Task: estimate the r2SCAN result for ZrCu3Si2 (C2/m).
Answer: mean atomic volume 14.0 A^3/atom

Task: estimate the r2SCAN result for Hf2C (P-3m1).
Answer: mean atomic volume 16.4 A^3/atom